DFT-r2SCAN predicts that a neutral vacant nitrogen site in Zr$_{3}$CN$_{2}$ (Immm) (nitrogen chemical potential at its upper limit) has a formation energy of 3.52 eV. DFT-HSE06 predicts that a (11$\bar{1}$)-oriented surface of NaFeZr$_{2}$F$_{11}$ (C2/m) (terminated by F over F and Zr, from the bulk band edges) has an electron affinity of 2.63 eV.